Calculated properties

Within MACE-MPA-0 (machine-learned potential), the V₃PdCu(110) surface (space group No. 107) (6.4 Å film) is found to have a surface energy γ of 1.80 J/m^2.
Within HSE06 hybrid DFT, Pb_W in beta-WP₂ (1 in 12) is found to have a substitution energy E_sub of 6.01 eV.
the PbSe(101̄0) surface (space group No. 194) (10.9 Å film) was studied in HSE06 hybrid DFT, where its calculated energy band gap equals 0.66 eV. In the lab, bulk PbSe (halite, Fm-3m) shows a band gap of 0.27 eV.
Within r2SCAN+rVV10, a neutral Ni vacancy (next to 8 Fe and 4 Ni) in Mn2Fe5Ni3 (space group P2/m) (40-atom cell, from the pure elements) (remark: doubtful: it includes the strain energy of another functional's geometry) is found to have a defect formation energy of 2.09 eV.